Simulation summary

crystal; case; functional; remark; intrinsic-atomic-orbital (IAO) charge of W (ground state) [e]
amorphous Al2O3 on amorphous In3GaZn2O8; "added W atom (bonded to 6 O at 1.78 to 2.17 Å; 6.6 Å into the amorphous In3GaZn2O8 from the interface) at W on In's site with added H (charge +3; spin moment 1 μB; 7.0 Å into the amorphous In3GaZn2O8 from the interface) in a stack"; HSE06; "one small model of the interface; includes a wider rearrangement of the stack"; 1.84